Simulation summary

Within r²SCAN+rVV10, a gain peak (mostly the antisymmetric As-H stretch of AsH2 bonded to Ge) in the infrared difference spectrum (after less before, reacting groups only, field normal to the surface, 20 cm-1 line width) of the step AsH3(g) → AsH2* + H* (at the two atoms of one dimer (bare Ge and bare Ge)) on Si(001)-2×1 with adsorbed H on all spectator sites (cell covering 2.4 square nanometres) (remark: the product may have lower forms) is found to have a harmonic frequency of 2166 cm^-1. Interstitial H in alpha-quartz SiO2 (P3221) (charge -1, C1 symmetry, local vibrational mode: the 3rd highest of 3, in a phonon gap) was studied in DFT (r2SCAN) (remark: its lab check passed, but had no case like this), where its harmonic vibrational frequency equals 998 cm^-1.